{"formula": "α-cristobalite SiO2(101) with 4.9 single silanols per nm²", "case": "band of the Si-O stretch of OH bonded to Hf and Si (one mode per cell) at the reacting site before the step O-HfCl3* + glycol → O-HfCl2(OCH2CH2OH)* + HCl (earlier: HfCl4 binds at O-H and loses Cl as HCl), 1.6 nm² cell", "xc": "PBEsol", "remark": "not checked against measurements; less sure, as it couples to atoms that were held", "infrared intensity (per cell, field normal to the surface) [km/mol]": 25}